First-principles data

Crystal & Symmetry & System & Functional & Remark & Result \\
\hline
La4SnSbSe2 & P2/m & neutral Sn-on-Se antisite (site 2 of 2), 32-atom cell & DFT-r2SCAN & - & electronic DOS in a window of about ±0.4 eV centered on the Fermi energy 0.305 states/eV per atom \\
PdTi$_5$ & Cmmm & $\mathrm{W_{Ti}}$ center (site 2 of 3), substitution level 1/20 & DFT-r2SCAN & - & electronic DOS in a window of about ±0.4 eV centered on the Fermi energy 1.269 states/eV per atom \\
Sn$_5$La$_2$ & P2/m & $\mathrm{Ba_{La}}$ center (12-fold site), substitution level 1/8 & DFT-PBEsol & - & electronic DOS in a window of about ±0.4 eV centered on the Fermi energy 0.507 states/eV per atom \\
ZrScSe$_3$ & P$\bar{6}$c2 & - & HISS & - & electronic DOS in a window of about ±0.4 eV centered on the Fermi energy 0.213 states/eV per atom \\
Ag$_3$Au & C2/m & $\mathrm{V_{Ag}}^{0}$ center (next to 9 Ag and 3 Au), 36 atoms per supercell & r²SCAN+SOC & - & electronic DOS in a window of about ±0.4 eV centered on the Fermi energy 0.264 states/eV per atom \\
GaNiSi$_2$O$_6$ & R3 & - & DFT-r2SCAN & - & electronic DOS in a window of about ±0.4 eV centered on the Fermi energy 0.256 states/eV per atom; spin polarization P close to the Fermi level -87.54 %; maximum local spin moment 1.397 Bohr magnetons \\
NiScMg & P4/mmm & $\mathrm{V_{Sc}}^{0}$ center, 24 atoms per supercell & DFT (LDA) & - & electronic DOS in a window of about ±0.4 eV centered on the Fermi energy 0.644 states/eV per atom \\
PdBa$_4$SeI$_2$ & P2/m & $\mathrm{Se_{Pd}}^{0}$ center, 32 atoms per supercell & DFT-r2SCAN & - & electronic DOS in a window of about ±0.4 eV centered on the Fermi energy 0.655 states/eV per atom \\
La2Ni3GaGe4 & P-4m2 & neutral Ge-on-Ni antisite (4-fold site), 30-atom cell & r²SCAN+rVV10 & - & electronic DOS in a window of about ±0.4 eV centered on the Fermi energy 0.338 states/eV per atom \\
AlPt$_2$TiSr & I$\bar{4}$m2 & - & r²SCAN+D3(BJ) & - & electronic DOS in a window of about ±0.4 eV centered on the Fermi energy 0.854 states/eV per atom \\
Ni$_6$PtCo$_2$Fe$_3$ & P3m1 & $\mathrm{Ag_{Ni}}$ center (site 2 of 6), with 16.7% silver & HISS & doubtful: the cell isn't fully relaxed & electronic DOS in a window of about ±0.4 eV centered on the Fermi energy 0.311 states/eV per atom; spin polarization P close to the Fermi level -28.93 %; cell spin magnetic moment 19.15 Bohr magnetons; maximum local spin moment 3.531 Bohr magnetons \\
AgCu4In & F-43m & neutral Ag-on-Cu antisite, 24-atom cell & TASK & - & electronic DOS in a window of about ±0.4 eV centered on the Fermi energy 0.307 states/eV per atom \\